First-principles data

## amorphous SiO2 with 4.1 OH per nm², (cyclopentadienyl)tris(dimethylamido)hafnium adsorbed on a full inhibitor layer of methanesulfonic acid (bound by MeSO3H + OH* → CH3SO3* + H2O; 3.4 per nm²), 1.45 nm² cell
transition-state theory on r2SCAN+rVV10 results
remark: not checked against measurements; one patch of a glass that a learned potential made; the slab has a lower form; with estimated vibrations
common logarithm of k$_{des}$ in s⁻¹ for the molecularly adsorbed species leaving intact at 150 °C: 11.6